HSE06 (relaxed in HSE06) predicts that F on O's site in amorphous In-Zn oxide (In:Zn = 5:1) (at an O site originally bonded to In at 2.04 Å, In at 2.11 Å, In at 2.15 Å, Fermi level at the conduction band minimum, against ½F2 and ½O2) (remark: a learned potential made the glass; not checked against measurements; one site in one model) has a formation energy in charge state +1 of -1.70 eV.

ωB97M-V//PBE0-D3(BJ) gives the gas-phase reaction IrI3 + NH3 → IrI2(NH2) + HI (remark: not checked against measurements; unsure, as CCSD(T) disagrees; a ground state's spin is unsure) a reaction enthalpy ΔHr at T = 298 K of 41.1 kJ mol⁻¹, a Gibbs energy change on reaction at 298 K and 1 bar of 46 kJ mol⁻¹, a Gibbs energy change on reaction at 500 K and 1 bar of 47 kJ mol⁻¹ and a Gibbs energy change on reaction at 700 K and 1 bar of 48 kJ mol⁻¹.

DFT (r2SCAN) gives an O atom (bonded to 2 In and 2 Zn; 2.59 Å from the defect) at an O vacancy holding two H (charge 0; as two H on metals; the missing O was bonded to 3 In and 1 Zn; nearest metals In at 1.8 Å, Zn at 2.0 Å, In at 2.2 Å, In at 2.6 Å and Ga at 3.5 Å) in InGaZnO₄ in the amorphous phase (remark: such values missed their lab check; a learned potential made the glass; includes a lasting rearrangement of the glass) a ¹⁷O QCC (C_Q) of 1.71 MHz and an asymmetry parameter of the nuclear quadrupole interaction of 0.54.

r2SCAN+rVV10 predicts that atomic Cl adsorbed on clean Cu(110) (coverage of 0.93 nm⁻²) has a surface deformation energy of 0.07 eV, an interaction energy of the deformed adsorbate and surface of -3.95 eV, an E_ads,nl (nonlocal dispersion part of the adsorption energy) of -0.14 eV, an adsorption-induced change in zero-point energy of 0.03 eV and a maximum harmonic frequency of the adsorbate of 312 1/cm.

LAK on r2SCAN geometries predicts that an O atom (bonded to 1 In and 3 Zn at 1.94 to 2.25 Å) in amorphous In-Zn oxide (In:Zn = 2:1) (defect-free, quenched sample 2) (remark: such values missed their lab check; a learned potential made the glass) has a ¹⁷O QCC (C_Q) of 1.78 MHz.

r2SCAN+rVV10 predicts that w-AlN:B with B at 20.8% of cation sites (fully relaxed, single Al₃₈B₁₀N₄₈ SQS) has a mean atomic charge of Al from Bader analysis of 2.50 e, a mean atomic charge of B from Bader analysis of 2.19 e and a mean atomic charge of N from Bader analysis of -2.44 e.

RPBE//rev-vdW-DF2 predicts that the overall reaction Ni(PF₃)₄(g) + (1/2) Si₂H₆(g) = NiSi(s) + 4 PF₃(g) + (3/2) H₂(g) (remark: this method missed its lab check, putting depositions too far uphill) has a ΔE_rxn (electronic) of 0.46 eV, a thermodynamic driving force as ΔG of reaction at 200 °C, each gas at 1 bar of -2.54 eV, a thermodynamic driving force as ΔG of reaction at 300 °C, each gas at 1 bar of -3.10 eV and a thermodynamic driving force as ΔG of reaction at 400 °C, each gas at 1 bar of -3.65 eV.

scalar-relativistic CCSD(T) predicts that an isolated neutral Be–Cu atom pair (most stable electronic state found, E = 0 for the dissociated atoms) (remark: not checked against measurements) has an interaction energy at a separation of 0.35 Å of 655.0 eV, an interaction energy at a separation of 0.4 Å of 468.7 eV, an interaction energy at a separation of 0.45 Å of 345.3 eV, an interaction energy at a separation of 0.5 Å of 258.0 eV, an interaction energy at a separation of 0.6 Å of 145.4 eV and an interaction energy at a separation of 0.7 Å of 82.76 eV.

r2SCAN ΔSCF on r2SCAN+rVV10 geometries gives a surface Hf atom (bonded to 6 O, and to O of the adsorbate; 1.8 Å below the adsorbate-free surface's top heavy atom; one of 2 alike) beside reacted acetylacetone (enol) (split into C5H7O2 (on Hf) and H (on O)) on (-111)-oriented monoclinic HfO₂ after surface hydroxylation (2.3 × 10¹⁴ terminal and 2.3 × 10¹⁴ bridging OH groups/cm²) (surface coverage 0.76 nm⁻²) (remark: its lab check passed, but had no case like this; other products may be lower; less sure for a transition metal in a compound) a Hf 4f7/2 core-level shift with respect to the substrate line of 0.12 eV, an initial-state component of the Hf 4f7/2 binding energy shift with respect to the substrate line of 0.07 eV and a final-state (screening) contribution to the Hf 4f7/2 binding energy shift from the substrate line of 0.05 eV.

transition-state theory on r2SCAN+rVV10 gives the reaction [C4H9O3P]H* + MoCl5 → [C4H9O3P]MoCl4* + HCl at a full inhibitor layer of butylphosphonic acid (bound by BuPO3H2 + OH* → PC4H10O3* + H2O; 4.7 per nm²) on amorphous Ta₂O₅ with 4.7 OH per 100 Å² of surface (lateral cell area 1.27 nm², under 10 Pa of gas) (remark: not checked against measurements; an unconfirmed saddle; one patch of a glass that a learned potential made; the slab has a lower form; with estimated vibrations) an Arrhenius activation energy at 400 °C, relative to the adsorbed state of 2.37 eV, a log10(ν / s⁻¹) of the reaction out of the adsorbed state at 400 °C of 12.8, a lg(k/s⁻¹) for the reaction starting from the adsorbed state, 400 °C of -4.9 and a log10 of the reaction probability per surface collision at 400 °C of -17.9.

r2SCAN+rVV10 gives one Zn atom on free-standing monolayer h-BN with a single B vacancy (where it lands, in a periodic sheet of 71 atoms) a highest occupied level relative to vacuum on the atom side of -5.58 eV and a LUMO level, with the atom-side vacuum level as zero of -5.32 eV.

binary-encounter-Bethe (BEB) theory on Hartree-Fock orbitals with an ωB97M-V threshold predicts that gaseous SeH (name: selenium monohydride) (remark: not checked against measurements) has a total electron-impact ionization cross section at 10 eV of 0.0219 Å², a total electron-impact ionization cross section at 12 eV of 0.436 Å², a total electron-impact ionization cross section at 15 eV of 1.25 Å², a total electron-impact ionization cross section at 20 eV of 2.50 Å², a total electron-impact ionization cross section at 30 eV of 3.87 Å² and a total electron-impact ionization cross section at 50 eV of 4.68 Å².

DLPNO-CCSD(T)/CBS//B3LYP-D4 plus ωB97M-V/SMD solvation with no outer waters and a literature proton hydration energy predicts that the aqueous equilibrium HNCS ⇌ NCS⁻ + H⁺ (ligand, in any protonation state: thiocyanate) (remark: the same calculation in ωB97M-V/SMD missed its lab check; the method's mean absolute error on like measurements is 3.2 log units) has a pKa value at 25 °C of -0.2.

r2SCAN on HSE06 geometries predicts that N incorporated on the O sublattice paired with Al incorporated on the Si sublattice (N_O–Al_Si) in α-quartz silica in P3₂21, trigonal (charge +1, spin 1/2, about C1 symmetry, nucleus: N with 1 O at 1.34 Å, 1 Si at 1.82 Å and 1 Al at 1.92 Å, part of the defect and with the most spin) (remark: the sign means little, as η is near 1) has a CQ(¹⁴N) of -5.34 MHz.

r2SCAN+rVV10 predicts that the reaction F* + H* → HF(g) (recombinative desorption) at an atom of a step's edge and a top atom bonded to it (C-F and Si-H) on 4H-polytype SiC, (0001) surface with bilayer steps, remaining dangling bonds terminated by H (2.62 nm² supercell) has a ΔZPE‡ of -0.13 eV and a zero-point correction to ΔE_rxn, to the separated products of -0.05 eV.

DFT (r2SCAN) predicts that interstitial Mo in amorphous La₂O₃ (charge state +2, averaged over the lowest-energy site in each cell) (remark: this method missed its lab check; a learned potential made the glass; charge or spin leaves the guest in some cells) has a minimum interatomic distance to Mo of 2.04 Å.

r2SCAN+rVV10//rev-vdW-DF2 gives TiI₄(ads) + AlCl₃(ads) → AlCl₃I(ads) + TiI₃(ads) on Al-terminated γ-TiAl(110) (remark: the same calculation in rev-vdW-DF2 missed its lab check; the energy of spin polarization is rev-vdW-DF2's; an adsorbed state has a lower form, perhaps behind a barrier; DFT didn't follow the whole path; the slab's lower magnetic state isn't used) a transition-state energy relative to the separately adsorbed reactants of 0.08 eV.

r2SCAN+rVV10 predicts that SiH4 adsorbed on hydroxylated wurtzite ZnO(10-10), with 3.0 terminal OH, 3.0 bridging OH and 3.0 H2O per nm² (coverage 0.75 per nm², intact) has a q_ads (Bader, net) of 0.01 e and a shift in the local vacuum level above the surface upon adsorption of 0.00 eV.

PBE0-D3(BJ)//ωB97X-D3(BJ) gives gaseous Si(O)HMe (name: hydrido(methyl)oxosilicon) (remark: not checked against measurements) a vertical IP of 10.12 eV, an adiabatic electron affinity of 0.62 eV and an anion VDE of 1.47 eV.

DFT (PBEsol) gives BaTiO₃ perovskite (epitaxial (111) film, -2% in-plane biaxial strain, R3m symmetry, axes apc ≤ bpc ≤ cpc) (remark: not checked against measurements; the cell is polar, so this may be a frozen ferroelectric's response) an ionic polarization calculated from formal charges of 18.8 μC/cm².

hybrid DFT (HSE06) predicts that Gd,Ge-codoped t-Hf₀.₅Zr₀.₅O₂ (P42/nmc) with 12.5% Gd and 6.25% Ge on the cation sublattice and 3.12% of O sites vacant for charge compensation (fully relaxed, single Hf₁₃Zr₁₃Gd₄Ge₂O₆₂ SQS) (remark: the same calculation in r2SCAN+rVV10 missed its lab check; the tetragonal cell is distorted, and is tetragonal only on average) has a tr(ε^S)/3 (static, relative) of 31.0, a lowest principal clamped static permittivity ε^S of 23.9, an intermediate principal component of the static permittivity tensor (clamped) of 32.9 and an ε_max^S (static, largest principal value) of 36.3.

B2GP-PLYP-D3(BJ)//ωB97X-D3(BJ) gives the loss of Cl⁻ from SiHClBr₂ on gas-phase electron attachment to leave neutral SiHBr₂ (remark: not checked against measurements) a thermodynamic energy threshold E_thr at 0 K of 1.03 eV.

r2SCAN+rVV10 gives the reaction HfCp2Me2 → Hf(C5H5)2Me* + Me* (with further changes of bonds; HfCp2Me2 = bis(cyclopentadienyl)dimethylhafnium) on bare C54-TiSi2(001) (1.57 nm² cell) (remark: the slab has a lower form) a Bader charge of the reacting Ti atom at the transition state of 1.41 e, a Bader charge of the reacting Hf atom at the transition state of 2.02 e and a Bader charge of the reacting C atom at the transition state of -0.40 e.

HSE06 on r2SCAN geometries predicts that an O atom (bonded to 1 Ga and 3 Zn; 3.38 Å from the defect) at interstitial H (charge +1; as a hydroxyl; nearest metals Zn at 2.2 Å, Zn at 2.4 Å, Zn at 2.4 Å, Ga at 2.6 Å and Zn at 2.8 Å) in a-InGaZnO (In:Ga:Zn = 1:3:6) (remark: such values missed their lab check; a learned potential made the glass; includes a lasting rearrangement of the glass) has a ¹⁷O QCC (C_Q) of -2.51 MHz.